First-principles data

| crystal | symmetry | system | theory | density of states within about 0.4 eV of the Fermi level [states/eV per atom] |
|---|---|---|---|---|
| V3Pd2 | I4/mmm | tantalum at the vanadium position (13-fold site), 1 out of 15 | DFT (PBEsol) | 0.885 |
| Ta4NbWP6 | Imm2 | - | r2SCAN+D3(BJ) | 0.223 |